Simulation summary

| crystal | space group | theory | result |
|---|---|---|---|
| lutetium oxyselenide | No. 164 | the study of doping limits (r2SCAN, against HSE06's band edges) | p-type pinning energy relative to the VBM -0.65 eV; n-type doping limit below the CBM -0.65 eV |
| Ga₂O₆Sr₄Te | No. 139 | the study of doping limits (r2SCAN+rVV10, against HSE06's band edges) | p-type pinning energy relative to the VBM -0.58 eV |